Simulation summary

- amorphous oxide with a metal composition of In:Ga:Zn = 1:2:1, O vacancy (charge +1; the missing O was bonded to 1 In and 2 Ga; nearest metals Ga at 1.7 Å, In at 2.7 Å, Ga at 2.9 Å, Ga at 3.0 Å and Zn at 3.1 Å): LAK on r2SCAN geometries (remark: not checked against measurements; a learned potential made the glass; this form is never the stable one in HSE06) overall ESR hyperfine broadening from In, Ga and H nuclei (standard deviation σ) 148.4 mT, residual In, Ga and H hyperfine-induced ESR width without the dominant nucleus (SD of the full spectrum about its centre) 5.4 mT, fractional spin participation ratio in a supercell of approximately 170 atoms 0.022
- amorphous oxide with a metal composition of In:Ga:Zn = 1:3:6, Zn atom (neighbours O at 1.93, 1.98 and 2.03 Å; H at 1.73 Å; nearest metal Zn at 3.04 Å; 1.73 Å from the defect) at an O vacancy holding one H (charge 0; as H on metal; the missing O was bonded to 1 Ga and 3 Zn; nearest metals Ga at 1.8 Å, Zn at 1.9 Å, Zn at 2.4 Å, Zn at 2.7 Å and Ga at 2.9 Å): LAK on r2SCAN geometries (remark: not checked against measurements; a learned potential made the glass; it may ionize in a larger cell; the isotropic part lacks core polarization; this form is never the stable one in HSE06) ⁶⁷Zn Fermi contact coupling constant 83.6 MHz, principal ⁶⁷Zn hyperfine coupling constant of smallest magnitude 79.2 MHz, principal ⁶⁷Zn HFCC (middle in magnitude) 80.5 MHz, ⁶⁷Zn hyperfine coupling Azz (largest-magnitude principal value) 90.9 MHz